Computed values

ThCr2Si2-type LaCo2P2 in I4/mmm, (001) surface
functional: RPBE
remark: on (001), nearest to La and P
energy of CH4's fragments side by side in RPBE: 0.65 eV